Relaxed structures from a DFT study of interstitial Ar at the perfect screw dislocation in Si (Fd-3m)

They can include metastable forms and reference structures, such as a clean host or a free molecule. Learned potentials proposed many of the starting structures, and made any amorphous part.

The host after the guest has left (Si576), relaxed in r2SCAN:
576
Lattice="20.3435 -18.8596 1.9249 19.8426 18.8596 -1.9245 0 0 15.3992" pbc="T T T"
Si 28.859 9.864 -0.79
Si 13.28 8.957 -0.703
Si 13.277 6.603 -0.627
Si 26.622 6.75 -0.598
Si 26.628 9.099 -0.635
Si 15.507 9.741 -0.568
Si 15.517 12.088 -0.57
Si 19.963 9.036 -0.477
Si 22.179 9.851 -0.493
Si 22.181 12.208 -0.475
Si 17.725 12.919 -0.474
Si 24.401 13.024 -0.541
Si 17.755 5.866 -0.445
Si 24.412 5.934 -0.432
Si 19.968 6.68 -0.411
Si 17.718 15.275 -0.385
Si 17.777 3.513 -0.295
Si 19.928 16.094 -0.336
Si 22.2 2.761 -0.212
Si 24.395 3.579 -0.247
Si 19.88 18.445 -0.126
Si 15.735 0.356 -0.017
Si 22.285 0.406 -0.022
Si 34.591 3.468 0.007
Si 13.572 -0.46 0.056
Si 26.683 -0.354 0.058
Si 5.609 0.451 0.059
Si 28.809 0.566 0.322
Si 5.506 2.793 0.317
Si 24.646 -3.504 0.405
Si 13.503 -2.818 0.37
Si 26.869 -2.69 0.541
Si 7.732 3.511 0.584
Si 11.316 -3.7 0.662
Si 7.714 5.884 0.688
Si 29.139 -6.673 0.825
Si 11.296 -6.018 0.753
Si 9.926 6.65 1.042
Si 9.922 9.013 0.959
Si 9.037 -6.644 1.134
Si 31.357 -5.906 1.146
Si 30 9.061 1.095
Si 31.35 -3.53 1.213
Si 29.986 6.699 1.175
Si 12.157 9.756 1.174
Si 14.406 5.838 1.348
Si 27.721 6.043 1.337
Si 25.519 9.873 1.321
Si 25.53 12.237 1.343
Si 14.389 12.876 1.32
Si 33.594 -2.823 1.39
Si 6.762 -2.646 1.388
Si 12.208 2.674 1.35
Si 16.625 8.984 1.382
Si 23.297 9.075 1.425
Si 18.841 9.799 1.442
Si 4.545 -3.474 1.497
Si 14.425 3.481 1.502
Si 27.711 3.73 1.508
Si 21.086 5.9 1.529
Si 16.629 6.631 1.452
Si 23.3 6.719 1.488
Si 18.839 12.153 1.454
Si 21.054 12.966 1.467
Si 10.292 -0.546 1.604
Si 33.521 -0.473 1.572
Si 21.038 15.319 1.571
Si 18.887 2.723 1.67
Si 25.537 2.8 1.68
Si 21.083 3.544 1.68
Si 35.741 0.337 1.755
Si 2.221 0.415 1.858
Si 12.41 0.352 1.889
Si 18.984 0.374 1.927
Si 25.508 0.434 1.902
Si 35.694 2.693 1.937
Si 16.779 -0.442 1.968
Si 23.34 -0.386 1.956
Si 6.686 -0.324 2.011
Si 19.243 -16.132 2.059
Si 21.431 -15.305 2.132
Si 21.276 -3.549 2.219
Si 16.828 -2.795 2.195
Si 4.399 3.579 2.245
Si 21.36 -12.953 2.3
Si 16.867 -12.243 2.346
Si 19.081 -6.712 2.339
Si 21.301 -5.903 2.349
Si 14.617 -3.599 2.301
Si 23.488 -2.731 2.269
Si 14.634 -13.06 2.437
Si 23.574 -12.146 2.385
Si 16.861 -9.881 2.418
Si 23.566 -9.79 2.429
Si 19.086 -9.07 2.372
Si 14.625 -5.954 2.432
Si 25.788 -6.629 2.509
Si 10.153 -2.763 2.527
Si 25.785 -8.984 2.568
Si 28.036 -3.492 2.577
Si 8.825 2.872 2.636
Si 12.394 -9.093 2.666
Si 12.408 -6.743 2.661
Si 28.024 -5.863 2.691
Si 8.719 0.57 2.922
Si 28.8 0.584 2.858
Si 11.059 5.847 3.037
Si 28.851 9.901 3.023
Si 32.503 -6.754 3.072
Si 7.913 -5.819 3.098
Si 31.106 5.912 3.093
Si 7.938 -3.461 3.178
Si 30.256 -2.775 3.169
Si 11.067 3.482 3.179
Si 13.282 6.631 3.228
Si 13.274 8.992 3.151
Si 26.631 9.109 3.237
Si 34.736 -3.638 3.304
Si 26.624 6.755 3.302
Si 15.502 9.768 3.281
Si 15.5 12.122 3.278
Si 24.4 13.01 3.298
Si 28.761 2.857 3.41
Si 17.752 5.854 3.404
Si 24.409 5.943 3.42
Si 19.966 6.673 3.437
Si 19.962 9.028 3.372
Si 22.179 9.842 3.358
Si 22.182 12.198 3.374
Si 17.717 12.931 3.375
Si 36.938 -2.801 3.463
Si 3.401 -2.715 3.472
Si 15.558 2.69 3.489
Si 17.704 15.287 3.465
Si 19.914 16.103 3.517
Si 36.911 -0.445 3.647
Si 32.583 0.215 3.625
Si 22.201 2.761 3.622
Si 17.769 3.501 3.557
Si 24.393 3.586 3.567
Si 39.116 0.372 3.739
Si 19.857 18.453 3.749
Si 3.258 -0.375 3.781
Si 26.774 -0.336 3.771
Si 15.607 0.348 3.842
Si 13.382 -0.464 3.938
Si 20.099 -0.414 3.881
Si 5.42 0.442 3.878
Si 22.287 0.409 3.869
Si 22.548 -16.094 4.031
Si 18.068 -15.35 3.964
Si 34.736 3.502 3.957
Si 30.824 3.75 4.048
Si 17.946 -3.583 4.134
Si 20.158 -2.766 4.115
Si 30.421 -0.553 4.07
Si 18.011 -13.001 4.235
Si 20.23 -12.185 4.235
Si 13.49 -2.807 4.218
Si 5.499 2.799 4.175
Si 24.695 -12.929 4.312
Si 20.217 -9.828 4.295
Si 22.44 -9.021 4.339
Si 15.745 -6.746 4.341
Si 22.434 -6.663 4.297
Si 17.964 -5.939 4.26
Si 24.635 -3.492 4.252
Si 32.725 2.434 4.346
Si 15.74 -9.107 4.369
Si 24.657 -5.854 4.392
Si 26.856 -2.671 4.369
Si 13.5 -12.282 4.47
Si 26.914 -12.149 4.491
Si 13.514 -9.915 4.53
Si 26.909 -9.796 4.508
Si 11.257 -3.52 4.473
Si 7.676 3.688 4.476
Si 11.255 -5.891 4.585
Si 7.673 6.006 4.555
Si 29.14 -6.691 4.678
Si 29.136 -9.048 4.754
Si 9.926 9.023 4.811
Si 9.923 6.666 4.888
Si 29.963 9.153 4.917
Si 9.027 -6.612 4.968
Si 31.393 -6.031 4.985
Si 31.41 -3.714 5.037
Si 29.95 6.832 4.976
Si 12.156 9.769 5.052
Si 33.644 -2.94 5.243
Si 6.773 -2.683 5.215
Si 12.215 2.643 5.227
Si 14.405 5.825 5.194
Si 27.76 5.92 5.189
Si 16.624 8.983 5.223
Si 25.509 9.895 5.174
Si 25.517 12.246 5.199
Si 14.392 12.871 5.206
Si 4.553 -3.494 5.336
Si 16.627 6.628 5.297
Si 23.295 6.716 5.342
Si 23.297 9.073 5.278
Si 18.841 9.8 5.288
Si 18.842 12.156 5.297
Si 21.06 12.971 5.311
Si 8.702 0.534 5.441
Si 14.429 3.463 5.355
Si 27.623 3.534 5.361
Si 21.083 5.902 5.38
Si 21.047 15.327 5.412
Si 33.749 -0.624 5.456
Si 18.897 2.726 5.519
Si 25.442 2.788 5.527
Si 21.101 3.547 5.529
Si 35.868 0.335 5.616
Si 6.58 -0.36 5.719
Si 25.678 0.443 5.721
Si 16.78 -0.443 5.771
Si 23.457 -0.383 5.799
Si 2.217 0.415 5.757
Si 18.969 0.375 5.754
Si 35.863 2.705 5.835
Si 19.218 -16.133 5.86
Si 12.305 0.319 5.883
Si 21.417 -15.314 5.953
Si 16.824 -2.793 6.035
Si 21.36 -12.961 6.145
Si 14.614 -3.6 6.144
Si 21.285 -3.54 6.072
Si 23.5 -2.725 6.127
Si 4.378 3.578 6.094
Si 16.891 -12.223 6.203
Si 23.576 -12.154 6.234
Si 19.096 -9.058 6.224
Si 19.088 -6.702 6.192
Si 21.308 -5.894 6.201
Si 14.675 -13.032 6.313
Si 16.876 -9.865 6.274
Si 23.563 -9.799 6.277
Si 14.627 -5.953 6.271
Si 8.837 2.756 6.344
Si 25.789 -9.018 6.411
Si 25.781 -6.657 6.353
Si 28.002 -3.507 6.4
Si 12.382 -9.078 6.482
Si 12.402 -6.724 6.459
Si 28.005 -5.873 6.535
Si 10.163 -2.881 6.521
Si 30.751 3.782 6.482
Si 30.347 -0.569 6.585
Si 10.269 -0.575 6.785
Si 32.655 2.466 6.757
Si 30.251 -2.877 6.876
Si 11.042 5.842 6.88
Si 31.082 6.047 6.852
Si 28.859 9.864 6.909
Si 32.501 -6.738 6.971
Si 7.905 -5.84 6.963
Si 11.037 3.475 7.003
Si 13.28 8.957 6.996
Si 7.912 -3.478 7.059
Si 13.277 6.603 7.073
Si 26.622 6.749 7.102
Si 26.628 9.099 7.064
Si 15.507 9.741 7.132
Si 15.517 12.088 7.13
Si 34.737 -3.645 7.203
Si 32.481 0.191 7.244
Si 19.963 9.036 7.222
Si 22.179 9.851 7.207
Si 22.181 12.208 7.225
Si 17.725 12.919 7.225
Si 24.401 13.024 7.158
Si 36.937 -2.805 7.331
Si 3.42 -2.716 7.311
Si 15.573 2.697 7.343
Si 28.761 2.84 7.315
Si 17.755 5.866 7.254
Si 24.412 5.934 7.267
Si 19.968 6.68 7.289
Si 17.719 15.275 7.314
Si 17.777 3.513 7.405
Si 19.928 16.094 7.363
Si 36.908 -0.452 7.544
Si 22.2 2.761 7.488
Si 24.395 3.58 7.453
Si 3.389 -0.372 7.638
Si 39.096 0.373 7.62
Si 19.88 18.445 7.574
Si 20.079 -0.414 7.71
Si 15.735 0.356 7.683
Si 22.285 0.406 7.677
Si 34.591 3.467 7.707
Si 18.187 -15.342 7.839
Si 13.572 -0.46 7.756
Si 26.683 -0.354 7.758
Si 5.609 0.451 7.758
Si 22.516 -16.09 7.883
Si 17.94 -3.574 7.981
Si 20.151 -2.764 7.962
Si 28.809 0.566 8.025
Si 5.506 2.793 8.016
Si 18.031 -12.998 8.089
Si 20.241 -12.179 8.084
Si 20.223 -9.826 8.145
Si 22.436 -6.665 8.147
Si 17.961 -5.93 8.109
Si 24.646 -3.504 8.105
Si 13.503 -2.818 8.07
Si 24.695 -12.928 8.17
Si 15.743 -9.088 8.216
Si 22.443 -9.02 8.189
Si 15.741 -6.731 8.192
Si 24.659 -5.863 8.24
Si 26.868 -2.69 8.241
Si 13.501 -12.219 8.306
Si 7.732 3.511 8.284
Si 26.908 -12.128 8.389
Si 13.51 -9.858 8.372
Si 26.906 -9.779 8.386
Si 11.316 -3.7 8.362
Si 7.714 5.884 8.388
Si 29.139 -6.673 8.525
Si 11.296 -6.018 8.453
Si 29.141 -9.036 8.606
Si 9.926 6.65 8.742
Si 9.922 9.013 8.659
Si 9.037 -6.645 8.833
Si 31.357 -5.906 8.846
Si 30 9.061 8.795
Si 31.351 -3.53 8.913
Si 29.986 6.698 8.874
Si 12.157 9.756 8.873
Si 12.208 2.674 9.05
Si 14.406 5.837 9.048
Si 27.72 6.043 9.036
Si 25.519 9.873 9.021
Si 25.53 12.236 9.042
Si 14.389 12.876 9.02
Si 33.595 -2.824 9.089
Si 6.761 -2.646 9.088
Si 16.625 8.984 9.082
Si 23.297 9.075 9.124
Si 18.841 9.799 9.141
Si 4.545 -3.474 9.197
Si 14.424 3.48 9.202
Si 27.71 3.731 9.208
Si 21.086 5.9 9.228
Si 16.629 6.631 9.152
Si 23.299 6.719 9.188
Si 18.839 12.153 9.153
Si 21.054 12.966 9.166
Si 10.291 -0.546 9.304
Si 33.521 -0.474 9.271
Si 21.037 15.319 9.271
Si 18.887 2.723 9.37
Si 25.536 2.801 9.38
Si 21.083 3.544 9.379
Si 35.741 0.337 9.454
Si 2.221 0.415 9.557
Si 12.41 0.351 9.588
Si 18.984 0.374 9.627
Si 25.507 0.434 9.602
Si 35.694 2.692 9.637
Si 16.779 -0.443 9.668
Si 23.34 -0.386 9.656
Si 6.686 -0.324 9.71
Si 19.243 -16.132 9.758
Si 21.431 -15.305 9.832
Si 21.276 -3.549 9.918
Si 16.828 -2.795 9.895
Si 4.399 3.579 9.945
Si 21.36 -12.953 9.999
Si 16.867 -12.244 10.045
Si 19.081 -6.712 10.039
Si 21.3 -5.903 10.049
Si 14.616 -3.599 10
Si 23.487 -2.731 9.969
Si 14.634 -13.06 10.137
Si 23.574 -12.146 10.085
Si 16.861 -9.881 10.118
Si 23.566 -9.79 10.128
Si 19.086 -9.07 10.071
Si 14.625 -5.954 10.132
Si 25.788 -6.629 10.209
Si 10.152 -2.763 10.227
Si 25.785 -8.983 10.268
Si 28.036 -3.492 10.277
Si 8.825 2.872 10.335
Si 12.394 -9.094 10.366
Si 12.408 -6.744 10.361
Si 28.024 -5.862 10.391
Si 8.719 0.57 10.621
Si 28.8 0.585 10.556
Si 11.059 5.847 10.737
Si 28.85 9.901 10.723
Si 32.503 -6.754 10.771
Si 7.913 -5.819 10.798
Si 31.106 5.912 10.793
Si 7.938 -3.461 10.878
Si 30.256 -2.775 10.868
Si 11.067 3.482 10.879
Si 13.281 6.631 10.928
Si 13.274 8.992 10.851
Si 26.631 9.109 10.937
Si 34.736 -3.638 11.004
Si 26.624 6.755 11.002
Si 15.502 9.768 10.98
Si 15.5 12.122 10.978
Si 24.4 13.01 10.998
Si 28.76 2.857 11.11
Si 17.751 5.854 11.103
Si 24.409 5.943 11.12
Si 19.965 6.673 11.137
Si 19.962 9.028 11.072
Si 22.179 9.842 11.057
Si 22.181 12.198 11.073
Si 17.716 12.931 11.075
Si 36.938 -2.801 11.162
Si 3.401 -2.715 11.171
Si 15.558 2.69 11.188
Si 17.703 15.287 11.165
Si 19.914 16.103 11.217
Si 36.911 -0.445 11.347
Si 32.583 0.215 11.325
Si 22.201 2.761 11.322
Si 17.769 3.501 11.257
Si 24.392 3.587 11.267
Si 39.115 0.372 11.439
Si 19.857 18.453 11.449
Si 3.258 -0.375 11.48
Si 26.774 -0.336 11.471
Si 15.606 0.348 11.542
Si 13.382 -0.465 11.638
Si 20.099 -0.414 11.581
Si 5.42 0.442 11.577
Si 22.287 0.409 11.568
Si 22.548 -16.095 11.731
Si 18.068 -15.35 11.663
Si 34.735 3.502 11.657
Si 30.824 3.75 11.748
Si 17.946 -3.583 11.834
Si 20.158 -2.766 11.815
Si 30.421 -0.552 11.769
Si 18.011 -13.001 11.934
Si 20.23 -12.185 11.934
Si 13.49 -2.808 11.918
Si 5.499 2.799 11.875
Si 24.695 -12.929 12.012
Si 20.217 -9.829 11.994
Si 22.439 -9.022 12.039
Si 15.745 -6.746 12.041
Si 22.434 -6.664 11.997
Si 17.964 -5.939 11.959
Si 24.635 -3.492 11.952
Si 32.725 2.434 12.046
Si 15.739 -9.108 12.069
Si 24.656 -5.854 12.092
Si 26.856 -2.671 12.069
Si 13.499 -12.283 12.17
Si 26.914 -12.15 12.191
Si 13.514 -9.916 12.23
Si 26.908 -9.796 12.208
Si 11.257 -3.52 12.173
Si 7.676 3.688 12.175
Si 11.255 -5.892 12.285
Si 7.673 6.006 12.255
Si 29.14 -6.691 12.378
Si 29.136 -9.048 12.454
Si 9.926 9.023 12.511
Si 9.923 6.665 12.587
Si 29.963 9.153 12.617
Si 9.027 -6.612 12.667
Si 31.392 -6.031 12.684
Si 31.41 -3.713 12.736
Si 29.95 6.832 12.676
Si 12.155 9.769 12.752
Si 33.645 -2.94 12.943
Si 6.773 -2.683 12.915
Si 12.215 2.643 12.927
Si 14.404 5.825 12.894
Si 27.76 5.921 12.889
Si 16.624 8.983 12.923
Si 25.509 9.895 12.873
Si 25.517 12.246 12.899
Si 14.392 12.872 12.906
Si 4.553 -3.494 13.036
Si 16.627 6.628 12.997
Si 23.295 6.716 13.042
Si 23.297 9.073 12.978
Si 18.841 9.8 12.987
Si 18.842 12.157 12.997
Si 21.059 12.971 13.011
Si 8.702 0.534 13.141
Si 14.428 3.463 13.054
Si 27.623 3.535 13.061
Si 21.083 5.902 13.079
Si 21.047 15.327 13.112
Si 33.749 -0.624 13.156
Si 18.896 2.726 13.218
Si 25.442 2.787 13.227
Si 21.101 3.547 13.229
Si 35.868 0.335 13.316
Si 6.58 -0.36 13.419
Si 25.678 0.442 13.42
Si 16.779 -0.443 13.47
Si 23.457 -0.383 13.498
Si 2.216 0.415 13.456
Si 18.969 0.374 13.453
Si 35.863 2.705 13.534
Si 19.218 -16.133 13.56
Si 12.305 0.319 13.583
Si 21.417 -15.314 13.653
Si 16.824 -2.793 13.735
Si 21.359 -12.962 13.844
Si 14.614 -3.6 13.844
Si 21.285 -3.54 13.772
Si 23.5 -2.725 13.827
Si 4.378 3.578 13.794
Si 16.891 -12.223 13.903
Si 23.576 -12.154 13.933
Si 19.096 -9.058 13.924
Si 19.088 -6.703 13.892
Si 21.308 -5.895 13.901
Si 14.674 -13.032 14.013
Si 16.875 -9.865 13.973
Si 23.563 -9.8 13.977
Si 14.627 -5.953 13.97
Si 8.837 2.756 14.043
Si 25.789 -9.018 14.111
Si 25.781 -6.657 14.053
Si 28.002 -3.507 14.099
Si 12.382 -9.078 14.182
Si 12.402 -6.723 14.158
Si 28.005 -5.873 14.234
Si 10.163 -2.881 14.221
Si 30.751 3.783 14.181
Si 30.347 -0.569 14.282
Si 10.269 -0.575 14.484
Si 32.655 2.466 14.457
Si 30.251 -2.877 14.575
Si 11.042 5.842 14.579
Si 31.082 6.048 14.552
Si 32.501 -6.738 14.671
Si 7.904 -5.84 14.663
Si 11.037 3.475 14.702
Si 7.912 -3.478 14.759
Si 34.737 -3.645 14.903
Si 32.48 0.191 14.944
Si 36.937 -2.805 15.03
Si 3.419 -2.715 15.011
Si 15.573 2.697 15.043
Si 28.762 2.841 15.014
Si 36.908 -0.452 15.243
Si 3.389 -0.372 15.338
Si 39.096 0.374 15.32
Si 20.079 -0.414 15.409
Si 18.187 -15.342 15.539
Si 22.516 -16.091 15.583
Si 17.94 -3.574 15.681
Si 20.151 -2.764 15.662
Si 18.031 -12.998 15.788
Si 20.241 -12.179 15.784
Si 20.223 -9.826 15.845
Si 22.436 -6.665 15.847
Si 17.961 -5.93 15.809
Si 24.694 -12.928 15.87
Si 15.743 -9.087 15.916
Si 22.443 -9.02 15.888
Si 15.741 -6.731 15.891
Si 24.659 -5.863 15.939
Si 13.501 -12.218 16.005
Si 26.908 -12.129 16.089
Si 13.51 -9.858 16.071
Si 26.906 -9.779 16.085
Si 29.141 -9.037 16.306
